Simulation summary

rev-vdW-DF2 run on adsorbed SiCl4 on Si-terminated Mo3Si(110) carrying 4.4 pre-adsorbed Cl per nm², in-plane cell area 1.35 nm² finished: shortest Cl–Mo bond length between adsorbate and surface = 2.96 Å, longest Cl-Si bond length in the adsorbate = 2.07 Å